{"formula": "Si on Ga's site with added H near the interface of amorphous SiO2 on β-Ga2O3(-201)", "case": "2.5 Å into the β-Ga2O3 from interface 1", "xc": "DFT-HSE06", "remark": "one site in one model; shallow levels aren't counted; its depth differs with its charge", "stable charge across the gap of β-Ga2O3 [e]": 2}